compound	case	theory	remark	initial-state O 1s binding-energy shift (relative to its element's mean in the defect-free film) [eV]	initial-state O 1s binding-energy shift (relative to the same atom without the defect) [eV]
amorphous InGaZnO4 (cooled at 3 K/ps)	O atom (bonded to 3 In and 1 Zn; 3.29 Å from the defect) at interstitial H (charge -1; as H on metal; nearest metals In at 1.8 Å, Ga at 1.9 Å, Ga at 2.5 Å, Ga at 2.8 Å and In at 3.8 Å)	r²SCAN	not checked against measurements; a learned potential made the glass; usually not the lowest form at this charge; includes a lasting rearrangement of the glass; without the cell's charged background, about 0.2 eV higher per unit of positive charge; with the core hole its sign may differ	0.46	-0.09